Simulation summary

| Crystal | System | Method | Remark | Result |
|---|---|---|---|---|
| amorphous GaZnO_x (Ga/Zn = 2/1) | O atom (bonded to 1 Ga and 3 Zn; 3.86 Å from the defect) at an O vacancy (charge +2; the missing O was bonded to 3 Ga; nearest metals Ga at 2.5 Å, Ga at 3.3 Å, Zn at 3.3 Å, Zn at 3.4 Å and Ga at 3.5 Å) | HSE06 on r2SCAN geometries | such values missed their lab check; a learned potential made the glass; includes a lasting rearrangement of the glass; the sign means little, as η is near 1 | ¹⁷O NMR quadrupolar coupling parameter C_Q -0.74 MHz |
| amorphous InGaO_x (In/Ga = 1/5) | O atom (bonded to 1 In and 2 Ga at 1.85 to 2.15 Å), defect-free, quenched sample 7 | r2SCAN meta-GGA | such values missed their lab check; a learned potential made the glass | ¹⁷O NMR quadrupolar coupling parameter C_Q 4.31 MHz; quadrupole asymmetry parameter η 0.47 |
| amorphous InZnO_x (In/Zn = 1/5) | O atom (bonded to 1 In and 2 Zn; 3.12 Å from the defect) at an O vacancy holding one H (charge +1; as H on metal; the missing O was bonded to 1 In and 3 Zn; nearest metals In at 2.0 Å, Zn at 2.1 Å, Zn at 2.3 Å, Zn at 3.1 Å and Zn at 3.2 Å) | LAK on r2SCAN geometries | such values missed their lab check; a learned potential made the glass | ¹⁷O NMR quadrupolar coupling parameter C_Q 3.76 MHz |
| amorphous InGaZnO_x (In/Ga/Zn molar ratio 3/2/1) | O atom (bonded to 2 In and 1 Ga; 3.08 Å from the defect) at an O vacancy holding one H (charge +1; as H on metal; the missing O was bonded to 1 In, 1 Ga and 1 Zn; nearest metals Ga at 1.7 Å, In at 2.0 Å, Zn at 3.2 Å, Ga at 3.2 Å and In at 3.7 Å) | r2SCAN meta-GGA | such values missed their lab check; a learned potential made the glass; includes a lasting rearrangement of the glass | ¹⁷O NMR quadrupolar coupling parameter C_Q 3.56 MHz; quadrupole asymmetry parameter η 0.68 |
| amorphous InGaO_x (In/Ga = 1/2) | O atom (bonded to 2 In and 2 Ga; to 1 In and 2 Ga without the defect; 2.38 Å from the defect) at interstitial H (charge -1; as H on metal; nearest metals Ga at 1.6 Å, In at 2.1 Å, Ga at 2.8 Å, Ga at 2.8 Å and Ga at 2.8 Å) | r2SCAN meta-GGA | such values missed their lab check; a learned potential made the glass; usually not the lowest form at this charge | ¹⁷O NMR quadrupolar coupling parameter C_Q 4.28 MHz; quadrupole asymmetry parameter η 0.87 |
| amorphous In-Ga oxide (In:Ga = 2:1) | O atom (bonded to 2 In and 1 Ga; 1.49 Å from the defect) at interstitial H (charge +1; as a hydroxyl; nearest metals Ga at 2.4 Å, Ga at 2.4 Å, Ga at 2.4 Å, In at 2.8 Å and In at 2.9 Å) | HSE06 on r2SCAN geometries | such values missed their lab check; a learned potential made the glass; the sign means little, as η is near 1 | ¹⁷O NMR quadrupolar coupling parameter C_Q 2.85 MHz |
| amorphous In-Ga oxide (In:Ga = 1:1) | O atom (bonded to 1 In and 2 Ga at 1.89 to 2.17 Å), defect-free, quenched sample 6 | HSE06 on r2SCAN geometries | such values missed their lab check; a learned potential made the glass | ¹⁷O NMR quadrupolar coupling parameter C_Q 4.26 MHz |
| amorphous InGaZnO_x (In/Ga/Zn molar ratio 4/1/1) | O atom (bonded to 2 In, 1 Ga and 1 Zn at 1.83 to 2.33 Å), defect-free, quenched sample 7 | r2SCAN meta-GGA | such values missed their lab check; a learned potential made the glass | ¹⁷O NMR quadrupolar coupling parameter C_Q -3.11 MHz; quadrupole asymmetry parameter η 0.50 |